Computed values

Calculations on a free-standing ZrO2 slab (parent phase: tetragonal P42/nmc, orientation: (110), cation layers: 6) (indexed on a 3.6 × 3.6 × 5.2 Å cell, with 1 × (O replaced by 2 F) on each face per 26 Å² cell) with r2SCAN+rVV10 (remark: not checked against measurements; it may have no barrier to the lower form; only metastable) yield an average cation Bader charge in cation layer 1 (counted from the surface with the higher vacuum level) of 2.69 e, an average cation Bader charge in cation layer 2 (counted from the surface with the higher vacuum level) of 2.68 e, an average cation Bader charge in cation layer 3 (counted from the surface with the higher vacuum level) of 2.68 e, an average cation Bader charge in cation layer 4 (counted from the surface with the higher vacuum level) of 2.68 e, an average cation Bader charge in cation layer 5 (counted from the surface with the higher vacuum level) of 2.69 e and an average cation Bader charge in cation layer 6 (counted from the surface with the higher vacuum level) of 2.69 e. With r2SCAN+rVV10, we obtain for a free-standing Hf0.5Zr0.5O2 slab (parent phase: polar orthorhombic Pca21, orientation: (111), cation layers: 5) (polar axis c, Hf and Zr in alternate planes, with 2 × (O replaced by 2 F) on each face per 45 Å² cell) (remark: not checked against measurements) an average net cation charge from Bader analysis in cation layer 1, counted from the face with positive bound charge of 2.69 e, an average net cation charge from Bader analysis in cation layer 2, counted from the face with positive bound charge of 2.67 e, an average net cation charge from Bader analysis in cation layer 3, counted from the face with positive bound charge of 2.67 e, an average net cation charge from Bader analysis in cation layer 4, counted from the face with positive bound charge of 2.68 e and an average net cation charge from Bader analysis in cation layer 5, counted from the face with positive bound charge of 2.70 e.